Task: estimate the a learned potential, quasi-harmonic to first order, on a structure that the potential relaxed and DFT didn't result for Ba₂MgIrO₆ in No. 225.
Answer: αc (300 K, MLIP) 10.3 ×10⁻⁶ K⁻¹